ωB97M-V/SMD//B3LYP-D4 run on TS3 for Ti–O bond cleavage in Ti(OH)₃-OTi(OH)₃ (TiO₂ cluster model) by aqueous HF₂⁻, no further explicit waters, etchant at 1 mol/L, a path on which the metal first binds the new group; at this point: Ti-O breaks finished: Wiberg index of the scissile Ti–O bond to the leaving group = 0.07, charge of the central Ti in Knizia's intrinsic atomic orbital scheme = 1.46 e, intrinsic atomic orbital (IAO) charge of the departing oxygen = -0.80 e
ωB97M-V/SMD//B3LYP-D4 run on first TS in the Ti-O bond-breaking reaction of HF₂⁻(aq) with the TiO₂ model cluster Ti(OH)₃-OTi(OH)₃, 3 further explicit waters, etchant at 1 mol/L, a path on which the metal first binds the new group; at this point: Ti-F forms finished: Wiberg index of the scissile Ti–O bond to the leaving group = 1.06, charge of the central Ti in Knizia's intrinsic atomic orbital scheme = 1.48 e, intrinsic atomic orbital (IAO) charge of the departing oxygen = -0.77 e, Wiberg bond index (WBI) for the incipient Ti–F bond = 0.08
ωB97M-V/SMD//B3LYP-D4 run on first transition state in the aqueous cleavage of the Ti-O bond of Ti(OSiH3)2(OH)-OSiH3 (a cluster model of a silicate of Ti) by H2O2 (keeping its O-O bond), 3 further explicit waters, etchant at 1 mol/L, a path on which the metal first binds the new group; at this point: Ti-O forms finished: Wiberg index of the scissile Ti–O bond to the leaving group = 0.87, charge of the central Ti in Knizia's intrinsic atomic orbital scheme = 1.49 e, intrinsic atomic orbital (IAO) charge of the departing oxygen = -0.89 e, Wiberg bond index (WBI) for the incipient Ti–O bond = 0.14